Simulation summary

1. Pm-3m Sc3InN(110) on F-43m GaP(110): r2SCAN+rVV10 with HSE06 band edges (remark: this method failed a lab check: a barrier's change between two metals on one substrate) electron barrier 1.13 eV, hole barrier 1.08 eV
2. GaN channel with an a-Y₀.₈Ti₀.₂O₁.₆ dielectric: r2SCAN with hybrid band edges (remark: a learned potential made the glass; this method failed a lab check: barrier for electrons) electron barrier 1.189 eV
3. Pt(110) on AgInTe₂(110): r2SCAN+rVV10 with HSE06 band edges (remark: this method failed a lab check: a barrier's change between two metals on one substrate) electron barrier 0.24 eV, hole barrier 0.55 eV
4. YPt₂(111) on Te₂SO₇(110): r2SCAN+rVV10 with HSE06 band edges (remark: this method failed a lab check: a barrier's change between two metals on one substrate) electron barrier 1.25 eV, hole barrier 3.58 eV
5. NbIr/GaN(0001) Schottky contact: r2SCAN with HSE06 band edges (remark: this method failed its lab check) electron barrier 1.07 eV, hole barrier 2.09 eV
6. ZrGe₂/In₂AsP(001) Schottky contact: r2SCAN with HSE06 band edges (remark: this method failed a lab check: a barrier's change between two contacts on one III–V crystal; this method failed a lab check: a barrier's change between two nitrides or other such compounds on Si or Ge) electron barrier 0.04 eV, hole barrier 0.72 eV
7. Hf2Cu on InAlP2(001): r2SCAN with HSE06 band edges (remark: this method failed its lab check) electron barrier 1.06 eV, hole barrier 1.17 eV
8. Pt(001)/Al₂O₃(011̄2) (corundum type) stack: r2SCAN+rVV10 with HSE06 band edges electron barrier 4.65 eV
9. Hf2Ga3 on InGaP2(001): r2SCAN with HSE06 band edges (remark: this method failed its lab check) electron barrier 0.76 eV, hole barrier 0.97 eV
10. Al(111)/In₂O₃(110) (bixbyite type) stack: r2SCAN+rVV10 with HSE06 band edges electron barrier -0.45 eV
11. RhSi/Si(001) Schottky contact, with segregated Bi: r2SCAN with HSE06 band edges (remark: this method failed its lab check) electron barrier 0.55 eV, hole barrier 0.57 eV
12. Au₅Sn/GaAs(001) Schottky contact: r2SCAN with HSE06 band edges (remark: this method failed its lab check) electron barrier 0.79 eV, hole barrier 0.44 eV
13. Mo₅Si₃/CdTe(001) Schottky contact: r2SCAN with HSE06 band edges (remark: this method failed its lab check) electron barrier 0.47 eV, hole barrier 0.77 eV
14. Re on InAlP2(001): r2SCAN with HSE06 band edges (remark: this method failed a lab check: a barrier's change between two contacts on one III–V crystal; this method failed a lab check: a barrier's change between two nitrides or other such compounds on Si or Ge) electron barrier 1.02 eV, hole barrier 1.21 eV
15. TaAs₂(201̄) on BaMg₂P₂(101̄1): r2SCAN+rVV10 with HSE06 band edges (remark: this method failed a lab check: a barrier's change between two metals on one substrate) electron barrier 0.94 eV, hole barrier 0.82 eV
16. Ga(010)/A-type sesquioxide-type La₂O₃(0001) stack: r2SCAN+rVV10 with HSE06 band edges electron barrier 1.87 eV